hexagonal GaN, fluorine substituting for nitrogen next to a vacancy on the gallium sublattice, charge +2, spin 3/2, about Cs symmetry, nucleus: Ga with 4 N at 1.93 to 1.94 Å, 1.93 Å from the atom with the most spin, mean of 2 alike, the lower in isotropic coupling's size of 2 such / r2SCAN on HSE06 geometries (remark: a state with opposed spins is lower; the ground state is unsure; the isotropic part lacks core polarization; in a test radical the isotropic part was over 25% off the all-electron value) / isotropic hyperfine parameter a(⁶⁹Ga): -37.1 MHz / axial hyperfine coupling constant b of ⁶⁹Ga (with A∥ = a + 2b): -0.32 MHz